Computed values

Compound & Space group & Theory & Result \\
\hline
MnCr2HfS6 & R3 & DFT (r2SCAN) & gap slope with pressure 1.2 meV/GPa; theoretical gap slope with log volume -0.11 eV; theoretical least direct gap slope with log volume -0.63 eV; log moment slope with log volume 0.50; hydrostatic bulk modulus 87.8 GPa \\
CsSb4F13 & I-4, tetragonal & DFT (r2SCAN) & theoretical least direct gap 5.45 eV; theoretical band gap with spin-orbit coupling 5.17 eV \\
Ni2CoS6 & C2/m, monoclinic & r2SCAN+rVV10 & reflectance (450 nm) 48 %; reflectance (550 nm) 47 %; reflectance (633 nm) 48 %; reflectance (650 nm) 49 % \\
BaCu2F8 & I422, tetragonal & DFT (r2SCAN) & hole mass (in the ab plane) 8.8 m_e \\